Computed values

Crystal	Symmetry	System	Method	Remark	Result	experimental value
KTlIn<sub>2</sub>F<sub>4</sub>	Pm	-	PBEsol	doubtful	mean electronic dielectric constant ε<sub>∞</sub> 6.290; directionally averaged long-wavelength refractive index 2.508	-
Y3ScHf4Ag4	Cm	-	AM05	doubtful: it includes the strain energy of another functional's geometry	heat of formation -0.11 eV per atom	-
Mg<sub>2</sub>InN	P6<sub>3</sub>/mmc	-	HSE06	-	density of states within about 0.2 eV of the Fermi energy 0.188 states/eV per atom	-
Ba<sub>3</sub>InO<sub>4</sub>F	I4/mcm	-	r²SCAN	-	mean atomic volume 18.1 A^3/atom	-
Hf<sub>2</sub>AgGa	Fm-3m	-	PET-MAD-S 1.6 (machine-learned potential)	-	mean atomic volume 18.8 A^3/atom	-
ZrCuSi	P-6m2	-	SevenNet-0 (machine-learned potential)	-	mean atomic volume 16.0 A^3/atom	-
Cs<sub>3</sub>RbN<sub>6</sub>I<sub>2</sub>	P4	-	PBEsol	-	speed of sound (shear waves, polycrystal) 1.452 km/s; θ<sub>D</sub> from the mean sound velocity 157.7 K	-
Cd<sub>2</sub>Sc<sub>3</sub>InO<sub>8</sub>	R-3m	-2.4% biaxial strain in the (0001) plane	r²SCAN+D3(BJ)	-	ε<sub>s</sub> 12.8	-
In<sub>4</sub>GaAlP<sub>2</sub>As<sub>4</sub>	P1	-	HSE06	-	density ρ 4.976 g cm⁻³; average nearest-neighbour interatomic distance 2.481 Å; a-axis lattice constant 7.196 Å; length of lattice vector b 7.197 Å; c lattice constant 7.974 Å; mean nearest-neighbour (NN) distance of gallium for a coordination number of 4 2.446 Å	-
Nb<sub>5</sub>Ga	Cmmm	-	PET-OMAD-S (machine-learned potential)	without LO-TO splitting	top zone-centre optical mode 219 1/cm	-
Cr<sub>5</sub>Cu	Cmmm	-	PET-OMat-S (machine-learned potential)	-	mean atomic volume 11.9 A^3/atom	-
Ni<sub>2</sub>PdGe	P4/mmm	-	r²SCAN	-	heat of formation -0.22 eV per atom	-
Ga2AsSb	Pmm2	-	PET-OMAD-S (machine-learned potential)	-	K<sub>0</sub> 55 GPa	-
wurtzite beryllium telluride	-	+1.5% biaxial strain in the (11-20) plane	vdW-DF3-opt1	-	theoretical bandgap 2.06 eV	unstrained BeTe (F-43m): band gap 2.8 eV (indirect)
YScAgIn	F-43m	-	HSE06	-	density of states within about 0.2 eV of the Fermi energy 0.496 states/eV per atom; average v<sub>F</sub> 4.074 10⁵ m/s	-
ZnHfO3	Pnma	-	LDA	-	theoretical bandgap 2.92 eV	-